{"compound": "GaInAs2", "space_group": "I-42m", "system": "Pb_{Ga} center (site 2 of 2), x_Pb = 12.5%", "method": "GAM", "calculated E_LUMO − E_HOMO [eV]": 0.000}
{"compound": "Rh2TiSi", "space_group": "I4/mmm", "system": "(100) surface plane, 7.8 Å thick film", "method": "MACE-MPA-0 (machine-learned potential)", "specific surface energy [J/m2]": 2.06}
{"compound": "Pd4ScBa2Sb3", "space_group": "P-4m2", "system": "neutral Vac_{Pd} center (site 2 of 3), 30-atom supercell, referenced to the pure elements", "method": "optB88-vdW", "remark": "doubtful: it includes the strain energy of another functional's geometry", "ΔEf [eV]": 0.58}
{"compound": "Li3BrI2", "space_group": "Imm2", "method": "MGGAC", "average electron effective mass [m0]": 0.49}
{"compound": "L12 Ru3Nb", "space_group": "Pm-3m", "system": "(311) surface plane, 5.8 Å thick film", "method": "DFT-r2SCAN", "electronic density of states near the Fermi level (within about 0.2 eV) [states/eV per atom]": 1.199}
{"compound": "BeCs4As2", "space_group": "R-3m", "method": "DFT (LDA)", "bulk modulus B [GPa]": 17}
{"compound": "SrMg3La2", "space_group": "P4/mmm", "system": "(110) surface, 5.6 Å film", "method": "DFT-PBEsol", "remark": "doubtful", "electronic density of states near the Fermi level (within about 0.2 eV) [states/eV per atom]": 0.826}
{"compound": "NbTi8", "space_group": "I4/mmm", "method": "DFT-r2SCAN", "a-axis length [angstrom]": 8.771, "unit cell dimension c [angstrom]": 4.076, "ρ_calc [g/cm3]": 5.040, "mean distance to the closest neighbouring atom [angstrom]": 2.876, "smallest interatomic separation [angstrom]": 2.863}